First-principles data

trigonal CsLiMnCl6 (space group P312)
functional: r2SCAN+U+rVV10
mean combined spin moment of each Mn atom and the polarization it induces: 3 Bohr magnetons

monoclinic C3H9Cl3GaOP (space group Cc)
functional: r2SCAN+rVV10
ratio of bulk modulus to shear modulus: 2.13
longitudinal wave speed cL: 2.98 km/s
shear wave velocity: 1.60 km/s
Debye sound velocity vD: 1.79 km/s
θ_Debye: 224 K
minimal lattice thermal conductivity (k_min): 0.61 W m⁻¹ K⁻¹

tetragonal Ti2Ni2In (space group P4/mbm)
functional: DFT-r2SCAN
hyperbolic bandwidth: 0.14 eV
interband ε2 averaged over 800–2500 nm: 34

monoclinic CsKTiSe3 (space group C2/m)
functional: DFT-HSE06
calculated minimum direct band gap: 2.07 eV
calculated band gap with SOC: 2.07 eV

monoclinic Ta3WMo (space group C2/m)
functional: DFT-r2SCAN
imaginary part of the interband dielectric function at 0.5 eV: 73
imaginary part of the interband dielectric function at 0.75 eV: 46
imaginary part of the interband dielectric function at 1 eV: 31
imaginary part of the interband dielectric function at 1.25 eV: 26
imaginary part of the interband dielectric function at 1.5 eV: 22
imaginary part of the interband dielectric function at 2 eV: 22

hexagonal Y3Pd2PtIn3 (space group P-62m)
functional: DFT-r2SCAN
indium 5s occupation number per atom: 1.1
centre of gravity of the occupied In 5s states with respect to the Fermi energy: -5.86 eV
indium 5p occupation number per atom: 2.3
centre of gravity of the occupied In 5p states with respect to the Fermi energy: -2.50 eV

trigonal Mg5MnSb4 (space group P3m1)
functional: r2SCAN+rVV10
calculated minimum direct band gap: 0.82 eV
calculated band gap with SOC: 0.55 eV

triclinic C17H15ClO5 (space group P-1)
functional: r2SCAN+rVV10
ΔHf: -0.25 eV per atom

triclinic Hf2ON2 (space group P1)
functional: r2SCAN shifted to the HSE06 gap
photon energy at which the direct absorption coefficient reaches 1 μm⁻¹: 3.68 eV
calculated energy difference ΔE (absorption onset minus band gap): 0.63 eV
photon energy at which the direct absorption coefficient reaches 10 μm⁻¹: 4.19 eV
coefficient of direct absorption for 589 nm light: 0.00 per μm
η_max of an ideal 0.5 μm thick solar cell (direct transitions only): 1.3 %

MgRhCuAu (space group Pmmm)
functional: DFT-r2SCAN
remark: metallic, and in good metals electrons carry most of the heat
ratio of bulk modulus to shear modulus: 2.87
longitudinal wave speed cL: 4.39 km/s
shear wave velocity: 2.14 km/s
Debye sound velocity vD: 2.40 km/s
θ_Debye: 293 K
minimal lattice thermal conductivity (k_min): 0.81 W m⁻¹ K⁻¹

Al(C4O4)(OH)·3H2O (space group P-1)
functional: r2SCAN+rVV10
ratio of bulk modulus to shear modulus: 2.55
longitudinal wave speed cL: 5.06 km/s
shear wave velocity: 2.57 km/s
Debye sound velocity vD: 2.88 km/s
θ_Debye: 412 K
minimal lattice thermal conductivity (k_min): 1.3 W m⁻¹ K⁻¹

monoclinic ZrNi4Al2 (space group P21/m)
functional: DFT-r2SCAN
Ni–Ni nearest-neighbor distance: 2.29 Å
dNN(Ni–Al): 2.34 Å
dNN(Zr–Ni): 2.60 Å

cubic BaSrHfSnO6 (space group F-43m)
functional: DFT-r2SCAN
density of states effective mass for electrons: 0.37 m_0
Nc at 300 K: 5.6e+18 cm^-3
energy separation to the next conduction band: 0.65 eV
effective hole mass: 2.0 m_0
density of states effective mass of holes: 6.2 m_0
valence-band effective DOS at 300 K: 3.9e+20 cm^-3

triclinic AgBi2Cl8 (space group P-1)
functional: r2SCAN+rVV10
ratio of bulk modulus to shear modulus: 2.90
longitudinal wave speed cL: 2.01 km/s
shear wave velocity: 0.98 km/s
Debye sound velocity vD: 1.10 km/s
θ_Debye: 105 K
minimal lattice thermal conductivity (k_min): 0.23 W m⁻¹ K⁻¹

tetragonal LaAgGa6 (space group P4/mmm)
functional: DFT-r2SCAN
position of the reflectivity dip: 600 nm
minimum reflectance of the dip: 57 %

tetragonal Mg3Au2Sn (space group P4/mmm)
functional: DFT-r2SCAN
electric field gradient (EFG) Vzz at tin nuclei: -7.34 ×10²¹ V/m²
Sn quadrupolar asymmetry parameter ηQ: 0.00